DFT results

## Si–O scission (cluster: Si(CH3)(OH)2-OSiH3, model for: low-k OSG, etchant: aq. HF2⁻), 1 further explicit water, etchant at 1 mol/L, associative path
r²SCAN-D4/SMD//B3LYP-D4 results
remark: this method missed its lab check; the change with temperature is unreliable; with so few waters the barrier may be far off
lg(k/s⁻¹) per bond from Eyring theory at 80 °C and c(etchant) = 1 mol/L: 4.1

## fluorinated rutile SnO2(110), with 4.7 terminal F and 4.7 bridging F per nm², Cl atom (in Cl2MoO2; bonded to Mo; one of 2 alike) of reacted MoO2Cl2 (turned into Cl2FMoO2 (with F from the slab, on F and Sn)), coverage 0.78 per nm²
r²SCAN+rVV10 results
remark: other products may be lower
bond distance R(Cl–Mo): 2.29 Å
vertical offset Δz from the highest non-H atom of the pre-adsorption surface: 2.9 Å

## adlayer of HfCp on Hf/N-terminated HfN(100), periodic surface cell of 1.54 square nanometres
rev-vdW-DF2 results
remark: not checked against measurements; lies above a mixture of thinner and denser layers in rev-vdW-DF2
mean formation energy per adsorbate at 1.3 per nm², against Hf(s), CH4(g) and H2(g): 4.62 eV
mean formation energy per adsorbate at 1.9 per nm², against Hf(s), CH4(g) and H2(g): 4.32 eV
mean formation energy per adsorbate at 3.2 per nm², against Hf(s), CH4(g) and H2(g): 4.20 eV

## elementary step CH3N(C)CHCO* + * → CH3N(C)CH* + CO* on Co(0001)
optB88-vdW//rev-vdW-DF2 results
remark: the same calculation in rev-vdW-DF2 missed its lab check
barrier height from the adsorbed reactant to the transition state: 0.72 eV

## first transition state in the aqueous oxidation of the Si-Ge bond of Si(GeH3)(OH)2-GeH3 (a cluster model of SiGe) by HO2⁻, 4 further explicit waters, etchant at 1 mol/L, multistep oxidation; at this point: Si-O forms
ωB97M-V/SMD//B3LYP-D4 results
Wiberg bond order (WBO) of the silicon–germanium bond to the leaving group: 0.91
IAO atomic charge at the Si centre: 1.15 e
IAO charge on the leaving Ge: 0.16 e
WBI(Si–O, forming): 0.19

## AlN(10-10) slab with a single H adsorbed on every top-layer N and a single NH2 on every top-layer Al, band of the N-C stretch of CH3 bonded to N (mixed with the N-C stretch of CH2 bonded to C and N; C-C stretch of CH3 bonded to C; the highest in wavenumber of 3 such; one mode per cell) at the reacting site after the step N-H* + Hf(NEtMe)4 → N-Hf(NEtMe)3* + HNEtMe, slab model with a cell area of 0.9 nm²
DFT-PBEsol results
remark: the product may have lower forms
ν̃_harm: 1141 1/cm

## interstitial N at the Si-terminated CoSi2(111) ∥ Ta-terminated WC-prototype TaN(0001) coincidence interface, 0.86 nm² of interface per solute atom, surface cell ratio 7:12, relative rotation 10.9°, residual TaN strain -2.2% / -2.2%
RPBE results
remark: the same calculation in r2SCAN missed its lab check; an idealized interface, with no sites tried inside the TaN; the conductor would break within itself first
change in Griffith work of interfacial separation per solute atom (Rice-Wang, negative if embrittling), solute on the CoSi2 fracture surface: 0.76 eV

## a-SiO2 with 4.1 surface OH sites per nm², band of the bend of OH bonded to Si (mixed with the Si-O stretch of OH bonded to Si; one mode per cell) at the reacting site after the step O-H* + (O)2Hf(NEtMe)2* → (O)3Hf(NEtMe)* + HNEtMe (earlier: Hf(NEtMe)4 binds at O-H and loses NEtMe as HNEtMe, then the grafted group loses NEtMe as HNEtMe to another O-H), slab model with a cell area of 1.5 nm²
DFT-PBEsol results
remark: not checked against measurements; one small patch, and a learned potential made the glass; the product may have lower forms; rough, from few k-points
infrared band strength per cell, summed over the two in-plane axes: 210 km/mol

## non-crystalline In–Ga–Zn oxide with [In]:[Ga]:[Zn] = 3:1:1, O atom (bonded to 3 In and 1 Zn; 3.42 Å from the defect) at an O vacancy (charge +2; the missing O was bonded to 2 In and 2 Zn; nearest metals Zn at 2.2 Å, In at 2.5 Å, Zn at 2.6 Å, In at 2.7 Å and Zn at 3.6 Å)
DFT-r2SCAN results
remark: not checked against measurements; a learned potential made the glass; without the cell's charged background, about 0.2 eV higher per unit of positive charge; with the core hole its sign may differ
initial-state O 1s binding energy relative to the average for oxygen in the defect-free film: 0.10 eV
initial-state chemical shift of the O 1s XPS binding energy from the same atom's defect-free value: 0.21 eV

## monoclinic ZnGaInO4 (P2/m, #10), complex of a Hf substitutional on In and a W substitutional on In (Hf_In–W_In), ordered cation arrangement, In site with 6 O at 2.19 Å average plus In site with 6 O at 2.19 Å average, magnetization 1 μB in charge state +3, 2 μB in charge state +2, metastable geometry in charge state +2
HISS results
remark: the pair isn't bound at some charges; this method missed its lab check
(3+/2+) thermodynamic transition level above the valence band edge: 2.94 eV
(3+/2+) thermodynamic transition level below the conduction band edge: 1.10 eV

## ZnTe (F-43m) with 6.25% of the Zn atoms replaced by In (1.1×10²¹ cm⁻³), neutral dopants in a periodic supercell, lattice constants fixed at the undoped r2SCAN+rVV10 values, without SOC
HSE06 on r²SCAN geometries results
remark: not checked against measurements; its carriers are neither clearly free nor bound
calculated doped-supercell band gap (filled to empty bands, sampled k-points): 0.156 eV

## aqueous oxidation of the Si-H bond of Si-H at a corner of a ten-atom cage cut from silicon and capped with H, as on a (111) face (a cluster model of silicon) by H2O2 with HCl, microsolvated by 3 additional waters, 1 M etchant with its components preassociated, oxidation in a single step
ωB97M-V/SMD//B3LYP-D4 results
remark: this method missed its lab check; probably too high, as this functional overestimates saddles with a long O-O bond
electronic energy of the transition state relative to the separated reactants (Si-O forms, H-O forms, Si-H breaks, O-O breaks and 2 H transfers): 96.2 kJ/mol

## N_O near the a-Al2O3/a-In3GaZn2O8 interface, a-In3GaZn2O8 side, 0.1 Å from interface 1, local coordination 1 Al + 1 Ga + 1 In
DFT-HSE06 results
remark: one site in one model; its depth differs with its charge
net spin magnetic moment in charge state +4: 1 μ_B
minimum bond length at the N atom (N–O bond), charge state +4: 1.139 Å
IAO partial charge on N (charge state +4): 0.15 e
largest Hirshfeld-projected spin on any one atom, an N atom, charge state +4: 0.51 μ_B

## monoclinic HfO2 (P21/c, #14), complex of an Al substitutional on Hf and a W substitutional on Hf (Al_Hf–W_Hf), charge -1, spin 1, about C1 symmetry, nucleus: Hf with 7 O at 2.02 to 2.32 Å, 3.35 Å from the atom with the most spin
r²SCAN on HSE06 geometries results
site spin magnetisation (Voronoi-cell integration): 0.005 electrons

## a-InGaO (In:Ga = 1:5), O atom (of a hydroxyl; neighbours Ga at 1.88 Å (which has 4 O), In at 2.14 Å (6 O); H at 0.973 Å; 0.97 Å from the defect) at interstitial H (charge +1; as a hydroxyl; nearest metals Ga at 2.4 Å, Ga at 2.6 Å, In at 2.7 Å, Ga at 2.9 Å and Ga at 3.6 Å), 1 eV line broadening, absolute energy scale set by the measured peak of ZnO
r²SCAN with half a core hole results
remark: such values missed their lab check; a learned potential made the glass
O K-edge absorption threshold (taken at a cross-section of 0.25 Mb): 534.37 eV
center of gravity of the O K-edge absorption from 528 to 548 eV: 540.28 eV
E_peak (O K-edge XAS, peak 1 of 3): 537.2 eV
energy of the 2nd of 3 peaks in the O K-edge XANES: 539.5 eV
energy position of peak 3 of 3 in the O K-edge absorption spectrum: 543.8 eV

## aqueous conversion of [Ge(C2H4O2)(OH)3]⁻ (trigonal bipyramidal, singlet, ligand bound by 2 alcohol O) to [Ge(C2H5O2)(OH)4]⁻ (trigonal bipyramidal, singlet, ligand bound by 1 alcohol O, protonated at alcohol O), balanced by liquid water; ligand, in any protonation state: ethylene glycol
ωB97M-V/SMD//B3LYP-D4 with no outer waters results
remark: not checked against measurements
standard free energy change ΔG° at 25 °C: 25.9 kJ mol⁻¹

## non-crystalline In–Ga–Zn oxide with [In]:[Ga]:[Zn] = 3:2:1, H atom (neighbours Ga at 1.57 Å (which has 3 O), Zn at 1.82 Å (4 O); nearest O at 2.29 and 2.56 Å) at interstitial H (charge -1; as H on metal; nearest metals Ga at 1.6 Å, Zn at 1.8 Å, Ga at 2.9 Å, Ga at 3.2 Å and In at 3.4 Å)
DFT-r2SCAN results
remark: such values missed their lab check, which had only other elements; a learned potential made the glass; usually not the lowest form at this charge
²H QCC (C_Q): 0.079 MHz
EFG asymmetry parameter η: 0.30

## HfZrO4 (Pc), C on O's site next to Sc on Hf's site, polar orthorhombic phase, Hf and Zr in alternate (001) planes, charge 0, spin 1/2, on the O site with 2 Hf and 1 Zr at a mean 2.11 Å, about C1 symmetry, nucleus: Hf with 6 O at 2.09 to 2.39 Å and 1 C at 2.23 Å, 2.23 Å from the atom with the most spin
r²SCAN on HSE06 geometries results
remark: this charge is never the stable one
site spin magnetisation (Voronoi-cell integration): 0.081 electrons

## a-InZnO (In:Zn = 1:2), nearest metal to an H on metal at an O vacancy holding one H (charge +1)
HSE06 ΔSCF on r²SCAN geometries results
remark: not checked against measurements; a learned potential made the glass; without the cell's charged background, about 0.2 eV higher per unit of positive charge; some sites include a lasting rearrangement of the glass
average Zn 2p binding energy shift for 18 sites occupied by Zn, with respect to the Zn average in the defect-free film: 0.36 eV
lowest Zn 2p chemical shift from the mean zinc binding energy in the defect-free film (18 sites where the atom is zinc): -0.04 eV
highest Zn 2p core-level shift among 18 Zn sites, relative to the mean Zn 2p binding energy of the defect-free film: 0.73 eV

## hydroxylated bixbyite In2O3(111) with 3.4 bridging OH/nm², reaction O-InMe2* + H2O2 → O-InMe(OMe)* + H2O (oxidant's insertion; following O-H* + InMe3 → O-InMe2* + CH4; the grafted In is bonded to one O and one OH of the surface), 1.78 nm² simulation cell
r²SCAN+rVV10 results
ΔE_ZPE of adsorption, prior to reaction: 0.07 eV

## post-reaction complex of the ligand exchange TaH2Br3 + AlH3 → TaH3Br2 + AlH2Br in the gas phase, spin-zero state
r²SCAN-D4//ωB97X-D3(BJ) results
remark: not checked against measurements
ΔH(298 K) relative to separated reactants: -165.6 kJ mol⁻¹

## clean (100) facet of MgO, ordered monolayer of the amine C6H7N (R-NH2 → RNH2*, R = phenyl)
r²SCAN+rVV10 on rev-vdW-DF2 geometries results
remark: not checked against measurements; a small difference, which magnifies errors; at one density or more, not every molecule is bonded to the surface
ΔE_rxn per additional molecule for a coverage change from 3.79 to 4.55 nm⁻² (exothermic if negative): -0.8 eV

## clean (-111) surface of monoclinic ZrO2, one impact of a neutral 25 eV Ar atom, incidence along the normal, b = 1.71 Å to O at the top and b = 0.10 Å to Zr at depth 0.9 Å below the top, aimed 0.1 Å from the highest Zr atom, slab at 0 K, depths referenced to the host's highest atom, positive below, negative above
r²SCAN molecular dynamics results
remark: one trajectory, not a mean
instantaneous penetration depth of the projectile at 40.9 fs: -0.84 Å
instantaneous penetration depth of the projectile at 55.2 fs: -1.54 Å
instantaneous penetration depth of the projectile at 67.5 fs: -2.17 Å

## anatase (TiO2), Co substitutional on Ti (Co_Ti), charge -1, spin 2, about Cs symmetry, nucleus: O with 2 Ti at 1.86 to 1.94 Å and 1 Co at 1.99 Å, 1.99 Å from the atom with the most spin, mean of 2 alike
DFT-HSE06 results
l = 1 component of the spin population in the atom's PAW sphere: 0.070 electrons

## CrF3(01-12) at its fivefold site, reaction Cr* + 3 F* + 3 Hacac(g) → Cr vacancy + Cr(acac)3(g) + 3 HF(g) at a top Cr atom (originally bonded to 5 F), 1.27 nm² cell
r²SCAN+rVV10 results
remark: this method missed its lab check on which materials etch; includes a rearrangement of the surface
energy of the overall reaction per atom removed: 3.76 eV

## single Zr adatom on clean GaN(10-10)
r²SCAN+rVV10 results
remark: the adatom is metastable, as it's lower once it enters or rearranges the surface
adatom–N bond length (shortest) at the most stable site: 2.00 Å
vertical adatom height in the most favourable adsorption site, referenced to the clean surface's outermost atom: 1.37 Å
atoms-in-molecules (AIM) charge at the lowest-energy site: 1.82 e
absolute Hirshfeld spin moment of the adatom at its most stable site: 0.00 μ_B

## orthorhombic ZrSi2 (Cmcm, #63), Ca substitutional on Si (Ca_Si), lowest-energy inequivalent site
RPBE on r²SCAN geometries results
remark: not checked against measurements
Ca impurity formation energy, referenced to bulk Ca and bulk Si: 2.19 eV

## the reaction Rh(acac)(cod)* + O* → Rh(CH3C(O)CHC(CH2)O)(cod)* + OH* on Rh(111) precovered with 7.6 O per nm², 1.57 nm² cell, acac: acetylacetonate, cod: 1,5-cyclooctadiene
rev-vdW-DF2 results
remark: the layer has a lower arrangement that the search missed; the layer rearranges into a higher form than its reference, and a lower one may exist; the search may have missed a lower arrangement of the layer
C–H distance in the transition state, breaking bond: 1.33 Å
H–O distance in the transition state, forming bond: 1.28 Å
magnitude of the TS imaginary frequency with the slab atoms held fixed: 1259 1/cm
Q_ads^TS (Bader, net): -0.34 e
change in forward activation energy on including zero-point energy: -0.16 eV

## β-Ga2O3 (C2/m), Zr on Ga's site next to a vacancy of Ga, on the Ga site with 4 O neighbours at a mean 1.84 Å and the Ga site with 4 O neighbours at a mean 1.84 Å, net spin 2 μB at charge +2 and 1 μB at charge +1
DD-r²SCAN results
remark: the same atoms are lower as another defect; one charge is never the lowest (negative U); the pair isn't bound at some charges; the carrier changes its orbital on the way; one vibration describes it poorly; the host also self-traps holes; from an extrapolated curve; such barriers missed their lab check, and real ones can be far lower
classical barrier for hole capture at charge state +1 (configuration-coordinate diagram): 0.00 eV

## C-type Y2O3, Fe substitutional on Y (Fe_Y), Y site, CN = 6 (O), d_avg = 2.28 Å, M = 4 μB (q = -1), 3 μB (q = -2), metastable at q = -1
DFT-r2SCAN results
remark: a real capture probably passes through an excited state; the host also self-traps holes; from an extrapolated curve; such barriers missed their lab check, and real ones can be far lower
classical barrier for hole capture at charge state -2 (configuration-coordinate diagram): 2.32 eV
Marcus barrier for hole capture in charge state -2: 1.99 eV

## alpha-Al2O3, complex of a La substitutional on Al and a La substitutional on Al (La_Al–La_Al), charge -1, spin 1/2, about C1 symmetry, nucleus: Al with 6 O at 1.80 to 2.06 Å, 3.39 Å from the atom with the most spin
PBEsol on HSE06 geometries results
²⁷Al nuclear quadrupole coupling constant (NQCC): -10.7 MHz
site spin magnetisation (Voronoi-cell integration): 0.008 electrons

## the aqueous cleavage of the Si-O bond of Si(CH2Cl)(CH3)2-OSiH3 (a cluster model of a silylated oxide or low-k film) by water (helped by H3PO4), 3 further explicit waters, etchant at 1 mol/L, direct path with no adduct
r²SCAN-D4/SMD//B3LYP-D4 results
remark: this method missed its lab check; the change with temperature is unreliable
lg(k/s⁻¹) per bond from Eyring theory at 80 °C and c(etchant) = 1 mol/L: -3.9
lg(k/s⁻¹) per bond from Eyring theory at 160 °C and c(etchant) = 1 mol/L: -2.6